Simulation summary

r²SCAN predicts that Cu21OTe16 (Pm) (wavelength: 633, thickness: 10) has a contrast of the reflectance between polarisations at 633 nm of 8 points.

r²SCAN predicts that In8Sn2O15 (C2/c) (wavelength: 633, thickness: 10) has a contrast of the reflectance between polarisations at 633 nm of 0 points, a mean absorption of a small sphere in water from 400 to 700 nm of 1.9 μm² per μm³, a mean absorption of a small sphere in water from 700 to 1350 nm of 35.3 μm² per μm³ and a mean ε2 of the transitions between bands from 800 to 2500 nm of 0.7.

r²SCAN gives Hf5Mg3N8 (R-3m) a contrast of the reflectance between polarisations at 633 nm of 5 points, a mean ε2 of the transitions between bands from 800 to 2500 nm of 1.8, a mean absorption of a small sphere in water from 700 to 1350 nm of 33.5 μm² per μm³ and a mean absorption of a small sphere in water from 400 to 700 nm of 6.7 μm² per μm³.

r²SCAN predicts that H3NiSr (Pm-3m) has a contrast of the reflectance between polarisations at 633 nm of 0 points, a mean ε2 of the transitions between bands from 800 to 2500 nm of 1.6, a mean absorption of a small sphere in water from 700 to 1350 nm of 37.0 μm² per μm³ and a mean absorption of a small sphere in water from 400 to 700 nm of 14.3 μm² per μm³.

r2SCAN+rVV10 gives N2ScTi (R-3m) a contrast of the reflectance between polarisations at 633 nm of 6 points.

r²SCAN predicts that Bi6Nd14O15 (Amm2) has a contrast of the reflectance between polarisations at 633 nm of 44 points and a redness a* less yellowness b* of 42.

r²SCAN gives NaSSr (P4/nmm) a contrast of the reflectance between polarisations at 633 nm of 40 points and a redness a* less yellowness b* of 5.0.

r²SCAN predicts that Mo2C8O2NCl4 (Amm2) has a contrast of the reflectance between polarisations at 633 nm of 57 points.

r²SCAN predicts that MgO4Ti2 (R3m) (wavelength: 633, thickness: 10) has a contrast of the reflectance between polarisations at 633 nm of 69 points, a mean absorption of a small sphere in water from 400 to 700 nm of 9.2 μm² per μm³, a mean absorption of a small sphere in water from 700 to 1350 nm of 23.2 μm² per μm³ and a mean ε2 of the transitions between bands from 800 to 2500 nm of 12.6.

r²SCAN predicts that CuLi4Si2Zn (P-4m2) has a contrast of the reflectance between polarisations at 633 nm of 0 points, a mean ε2 of the transitions between bands from 800 to 2500 nm of 9.8, a mean absorption of a small sphere in water from 700 to 1350 nm of 22.6 μm² per μm³ and a mean absorption of a small sphere in water from 400 to 700 nm of 4.5 μm² per μm³.

r²SCAN predicts that CaCu2NaO4 (I4/mmm) has a contrast of the reflectance between polarisations at 633 nm of 24 points, a mean ε2 of the transitions between bands from 800 to 2500 nm of 3.2, a mean absorption of a small sphere in water from 700 to 1350 nm of 14.3 μm² per μm³ and a mean absorption of a small sphere in water from 400 to 700 nm of 28.6 μm² per μm³.

r²SCAN gives LiS3Y2 (C2/m) a contrast of the reflectance between polarisations at 633 nm of 3 points, a mean ε2 of the transitions between bands from 800 to 2500 nm of 1.1, a mean absorption of a small sphere in water from 700 to 1350 nm of 31.4 μm² per μm³ and a mean absorption of a small sphere in water from 400 to 700 nm of 5.4 μm² per μm³.

r²SCAN gives Ba5Bi6O18 (P321) a contrast of the reflectance between polarisations at 633 nm of 0 points, a mean ε2 of the transitions between bands from 800 to 2500 nm of 0.5, a mean absorption of a small sphere in water from 700 to 1350 nm of 35.8 μm² per μm³ and a mean absorption of a small sphere in water from 400 to 700 nm of 8.5 μm² per μm³.

r²SCAN gives GeLi2Na4S2Sb (Pm) a contrast of the reflectance between polarisations at 633 nm of 11 points.

r²SCAN predicts that AuCs7ORb2 (Cmcm) (wavelength: 633, thickness: 10) has a contrast of the reflectance between polarisations at 633 nm of 20 points, a mean absorption of a small sphere in water from 400 to 700 nm of 14.6 μm² per μm³, a mean absorption of a small sphere in water from 700 to 1350 nm of 42.9 μm² per μm³ and a mean ε2 of the transitions between bands from 800 to 2500 nm of 5.1.

r²SCAN gives F12Ga4H4N (P3m1) (wavelength: 633, thickness: 10) a contrast of the reflectance between polarisations at 633 nm of 28 points, a mean absorption of a small sphere in water from 400 to 700 nm of 2.0 μm² per μm³, a mean absorption of a small sphere in water from 700 to 1350 nm of 43.3 μm² per μm³ and a mean ε2 of the transitions between bands from 800 to 2500 nm of 4.2.

r²SCAN predicts that Ga8O15Sn2 (C2/c) (wavelength: 633, thickness: 10) has a contrast of the reflectance between polarisations at 633 nm of 24 points, a mean absorption of a small sphere in water from 400 to 700 nm of 10.3 μm² per μm³, a mean absorption of a small sphere in water from 700 to 1350 nm of 3.7 μm² per μm³ and a mean ε2 of the transitions between bands from 800 to 2500 nm of 0.2.

r²SCAN gives LaO3Sr2 (P-3m1) a contrast of the reflectance between polarisations at 633 nm of 28 points, a mean ε2 of the transitions between bands from 800 to 2500 nm of 8.4, a mean absorption of a small sphere in water from 700 to 1350 nm of 24.0 μm² per μm³ and a mean absorption of a small sphere in water from 400 to 700 nm of 18.1 μm² per μm³.

r²SCAN gives Ag6Al4Ge2O12Sr (Cm) a contrast of the reflectance between polarisations at 633 nm of 60 points, a mean ε2 of the transitions between bands from 800 to 2500 nm of 0.0, a mean absorption of a small sphere in water from 700 to 1350 nm of 38.5 μm² per μm³ and a mean absorption of a small sphere in water from 400 to 700 nm of 4.7 μm² per μm³.

r²SCAN predicts that CuZnSe2 (R3m) has a contrast of the reflectance between polarisations at 633 nm of 33 points, a mean ε2 of the transitions between bands from 800 to 2500 nm of 11.6, a mean absorption of a small sphere in water from 700 to 1350 nm of 26.8 μm² per μm³ and a mean absorption of a small sphere in water from 400 to 700 nm of 12.0 μm² per μm³.

r²SCAN gives BaGaN (P4/nmm) a contrast of the reflectance between polarisations at 633 nm of 6 points, a mean ε2 of the transitions between bands from 800 to 2500 nm of 9.2, a mean absorption of a small sphere in water from 700 to 1350 nm of 10.3 μm² per μm³ and a mean absorption of a small sphere in water from 400 to 700 nm of 18.9 μm² per μm³.

r²SCAN predicts that Li4Cu8GeSi3 (Pm-3m) has a contrast of the reflectance between polarisations at 633 nm of 0 points and a redness a* less yellowness b* of 62.

r²SCAN gives GeIn3O6 (Ia-3) a contrast of the reflectance between polarisations at 633 nm of 0 points, a mean ε2 of the transitions between bands from 800 to 2500 nm of 1.0, a mean absorption of a small sphere in water from 700 to 1350 nm of 38.9 μm² per μm³ and a mean absorption of a small sphere in water from 400 to 700 nm of 3.5 μm² per μm³.

r²SCAN predicts that Cu5Li2S5 (R-3m) has a contrast of the reflectance between polarisations at 633 nm of 16 points, a mean ε2 of the transitions between bands from 800 to 2500 nm of 6.6, a mean absorption of a small sphere in water from 700 to 1350 nm of 23.3 μm² per μm³ and a mean absorption of a small sphere in water from 400 to 700 nm of 8.9 μm² per μm³.

r2SCAN+rVV10 gives LuMn2PbTe8 (Amm2) a contrast of the reflectance between polarisations at 633 nm of 5 points and a redness a* less yellowness b* of 10.

r²SCAN predicts that Mg3Zr12N16 (R-3m) has a contrast of the reflectance between polarisations at 633 nm of 5 points, a mean ε2 of the transitions between bands from 800 to 2500 nm of 1.5, a mean absorption of a small sphere in water from 700 to 1350 nm of 31.8 μm² per μm³ and a mean absorption of a small sphere in water from 400 to 700 nm of 12.1 μm² per μm³.

r²SCAN predicts that BaLaO4Pd2 (P4/mmm) has a contrast of the reflectance between polarisations at 633 nm of 6 points and a redness a* less yellowness b* of -4.0.

r2SCAN+D4 predicts that Y2Hg9Ge4F24 (P-1) has a contrast of the reflectance between polarisations at 633 nm of 61 points.

r²SCAN predicts that Ge2O6Sb (P4_2/mnm) has a contrast of the reflectance between polarisations at 633 nm of 10 points, a mean ε2 of the transitions between bands from 800 to 2500 nm of 2.4, a mean absorption of a small sphere in water from 700 to 1350 nm of 17.4 μm² per μm³ and a mean absorption of a small sphere in water from 400 to 700 nm of 10.3 μm² per μm³.

r²SCAN gives AlMg2N12Ti9 (R3m) a contrast of the reflectance between polarisations at 633 nm of 22 points and a redness a* less yellowness b* of 26.

r²SCAN gives NaO2Zn2 (I4/mmm) a contrast of the reflectance between polarisations at 633 nm of 19 points, a mean ε2 of the transitions between bands from 800 to 2500 nm of 2.8, a mean absorption of a small sphere in water from 700 to 1350 nm of 54.9 μm² per μm³ and a mean absorption of a small sphere in water from 400 to 700 nm of 8.5 μm² per μm³.

r²SCAN gives N8Sc3TaZr3 (R-3m) a contrast of the reflectance between polarisations at 633 nm of 3 points.